We ran r2SCAN meta-GGA on ScHfCo10 (Pmmm) and found that its density of states at the Fermi level is 0.86 per eV per atom. When Mg2Cu4Au3 (C2/m) is calculated with r2SCAN meta-GGA, the absorption cross section per particle volume (C_abs/V) for a small sphere immersed in water, 400 to 700 nm is 28 μm²/μm³ and the absorption cross section per particle volume (C_abs/V) for a small sphere immersed in water, 700 to 1350 nm is 1.8 μm²/μm³. When BaIr4S8 (C2/m) is calculated with r2SCAN shifted to the HSE06 gap, the refractive index (589 nm, 12° from c) is 3.79, the refractive index n along [010] at λ = 589 nm is 3.96 and the real part of the refractive index at 589 nm with the electric field 50° off the a axis is 3.98. When C18H13N5 (P-1) is calculated with r2SCAN+rVV10, the conduction-band effective mass is 7.00 mₑ.